DFT results

## Al8Si (space group I4/mmm, tetragonal)
r2SCAN meta-GGA results
energy of formation: 0.1 eV per atom